When Hf2TiTaSi4 (space group Pmm2) is calculated with GGA-PBEsol, the electronic density of states near the Fermi level (within about 0.2 eV) is 0.567 states/eV per atom.